Calculated properties

With DFT-r2SCAN, we obtain for a Si dangling bond (backed by three C) with added F near the interface of SiO2 on the polar faces of 4H-SiC (model 3) (0.7 Å into the 4H-SiC from interface 1, the Si face, (0001), of 4H-SiC against SiO2) (remark: one site in one model; shallow levels aren't counted; a lower structure may be missing) a charge state stable throughout the bandgap of 4H-SiC of 0.00 e.